formula & symmetry & theory & energy of mixing from MoAlGe and MoSiGe in the I4mm structure [meV/atom] \\
\hline
Mo2AlSiGe2 & Amm2 & PET-MAD-S 1.6 (machine-learned potential) & -9.605 \\